Computed values

According to HSE06 ΔSCF on r²SCAN+rVV10 geometries, a surface Hf atom (bonded to 4 O and 2 F, and to Cl of the adsorbate; 1.0 Å below the adsorbate-free surface's top heavy atom) beside intact adsorbed ZrCl4 on F-terminated monoclinic HfO₂(001) (7.6 bridging F/nm²) (coverage = 0.95/nm2) (remark: its lab check passed, but had no case like this; one of several forms of this termination; the surface is metastable, as it has a lower form; its calibration, in a metal, may not carry over; less sure for a transition metal in a compound) has a Hf 4f7/2 BE (vs. E_vac of the adsorbate-free surface, one-point calibration to experiment) of 22.65 eV.
According to HSE06-D3(BJ)//r²SCAN+rVV10 with a CCSD(T) cluster correction, the etch step (*O)SiF3 + Cl(g) → *O• + SiClF3(g) (Cl• breaking the last Si-O back bond, from the Si side; once the site has reacted with 1 HF) on α-quartz SiO2(0001) with 9.7 F per nm² (1.44 nm² cell) (remark: this method missed its lab check on barriers; semilocal DFT tends to lower or remove radicals' barriers) has an activation energy from the adsorbed state of 2.06 eV, an Ea,rev (from the adsorbed products) of 0.66 eV and a max_(i<j) (Ej − Ei) along the reaction path, including desorption of 2.06 eV.
At the r²SCAN+rVV10 level, WF₆ on hydroxylated α-Al₂O₃(0001) (5.1 terminal OH, 5.1 bridging OH per nm²) (not dissociated, surface concentration 0.73E14 cm-2) (remark: not checked against measurements; at best metastable, as a reacted form is lower in r2SCAN+rVV10) shows an adsorption energy (negative if bound) of -1.13 eV.
According to r²SCAN, Cu_Ga in wurtzite GaN (space group P6₃mc) (charge -2, atom: N with 3 Ga at 1.88 Å and 1 Cu at 2.08 Å, 2.1 Å from the defect) has a ground-state Bader charge of N of -1.59 e and a Δq_Bader(N) relative to the pristine bulk of 0.02 e.